Computed values

crystal  symmetry  system  theory  result
Cu₃PdO₄  Cmmm  -  r2SCAN+U  shear modulus μ 31 GPa; Young's modulus 89 GPa
GeSi₂Se₆  P4̄n2  -  r2SCAN+rVV10  computed E_gap 1.10 eV
Cs2Cd3S6  C2/c  (310) surface  r2SCAN+rVV10  E_surf 0.36 J m-2
Rb₂PbSn  C2/c  start: r²SCAN  GW (G₀W₀@r2SCAN)  computed E_gap 1.29 eV
GeTeSe  P2₁/m  -  vdW-DF3-opt2  formation energy from the elements -0.10 eV/atom
Fe₃Co₃Rh₂  R3̄m  -  r²SCAN  V/N 12.4 Å^3/atom
GeMoSe₅  R3m  -  r2SCAN+rVV10  V/N 21.8 Å^3/atom
Ba₂GeS₄  Pnma  -  HSE06  computed E_gap 3.38 eV
Ba2HfTiS6  P21/c  -  r2SCAN+rVV10  D_calc 4.95 g/cc; energy relative to the most stable decomposition products 26 meV/atom; cohesive energy Ec 5.50 eV/atom
Ti₂Si₂O₇  C2/m  -  HSE06  maximum local magnetic moment 0.71 Bohr magnetons; saturation magnetic polarisation Js 0.00 T; energy of the lowest non-ferromagnetic order relative to the ferromagnetic state -6 meV per magnetic atom
V₃Mn₂₀C₆ (1 0 1)  I4/mmm  -  r²SCAN  E_surf 1.73 J m-2
Ca5MgFe4(CO2)2(CO3)12  P-1  -  r²SCAN  shear modulus μ 14 GPa; Young's modulus 36 GPa
LiFe₂Ge  Pmmn  -  r²SCAN  maximum local magnetic moment 2.79 Bohr magnetons; saturation magnetic polarisation Js 0.00 T; magnitude of the spin polarization at the Fermi level 0.00 %; energy of the lowest non-ferromagnetic order relative to the ferromagnetic state -31 meV per magnetic atom
CrS2  C2/m  -  the learned potential PET-OMATPES, at its own relaxed structure and not DFT's  MLIP-relaxed volume 18.10 Å^3/atom; ML-potential energy of formation for structures optimised with the same potential -0.908 eV/atom; machine-learned force field energy above the hull of competing phases at MLFF-optimised geometries 22 meV/atom
Mn3Ni24Ge5  Pm-3m  -  r²SCAN  V/N 11.1 Å^3/atom
ordered MgTe₀.₈S₀.₂  P2₁/m  -  r2SCAN+rVV10  total magnetic moment per atom 0.00 μB per atom